| formula | space group | system | theory | heat of solution of Mg [eV] | heat of solution of Mg at saturation [eV] | change of volume by one atom of Mg [Å³] |
|---|---|---|---|---|---|---|
| cubic WMo | Fd3̄m, No. 227 | dilute solid solution of magnesium | r2SCAN meta-GGA | 1.07 | 1.07 | 0.5 |
| monoclinic Ta₂Nb₃C₄ | C2/m, No. 12 | dilute solid solution of magnesium | r2SCAN meta-GGA | 0.95 | 0.95 | 1.7 |
| GaZr4N3 | P63/mmc | dilute Mg solute | r2SCAN meta-GGA | 0.28 | 0.28 | -3.1 |
| Fe3Ir4 | I4/mmm | dilute Mg solute | r2SCAN meta-GGA | -0.73 | 0.32 | 2.4 |
| Nb3AlC2 | P63/mmc | dilute Mg solute | r2SCAN meta-GGA | 0.38 | 0.38 | 4.0 |
| rhombohedral HfTiN₂ | R3̄m, No. 166 | dilute solid solution of magnesium | r2SCAN meta-GGA | -1.34 | 0.00 | -3.1 |